We ran r2SCAN ΔSCF on Bi replacing B (Bi(B)) in c-boron arsenide (charge +2, atom: B with 4 As at 2.05 to 2.08 Å, 3.5 Å from the defect) (remark: such values missed their lab check, which had only other elements; one k-point can split like atoms by about 0.3 eV) and found that its core-level B 1s binding-energy shift (relative to the perfect crystal) is 0.86 eV, its initial-state part of the B 1s shift (relative to the perfect crystal) is 0.89 eV and its final-state (screening) part of the B 1s shift (relative to the perfect crystal) is -0.03 eV.